Crystal, Space group, System, Functional, (+1/-1) thermodynamic transition level above the valence band edge [eV], (+1/-1) thermodynamic transition level below the conduction band edge [eV]
Lu₅GaS₉, "P-1, no. 2", Hᵢ center, HSE, 2.09, 0.67